Computed values

Te vacancy in MoTe2 (P-6m2) (site 2h at 1/3 2/3 0.06, in the growth that favours it most) was studied in r²SCAN+rVV10 with HSE06 band edges, where its E_f(q = 0, EF = E_VBM) equals 2.48 eV, its E_f(q = -1, EF = E_VBM) equals 3.32 eV and its E_f(q = -2, EF = E_VBM) equals 4.39 eV.
Substitutional praseodymium on the silver site in kesterite AgCuZnSnSe₄ (at the defect's most favorable μ limit) was studied in r²SCAN+rVV10 with HSE06 band edges (remark: further charges may be stable), where its midgap formation energy equals 2.50 eV.
The (011) face of MnP-type PtGe (Ge-terminated, with Pt beneath) was studied in DFT-r2SCAN, where its outward relaxation of surface Ge atoms relative to the slab center equals -0.03 Å.
An oxygen vacancy defect in Mg₅(BO₃)₃F (#62) (8d site (0.01, 0.14, 0.81)) was studied in r²SCAN with HSE06 band edges (remark: further charges may be stable), where its full width at half maximum of the emission band at room temperature for electron capture at charge +1 equals 1.00 eV.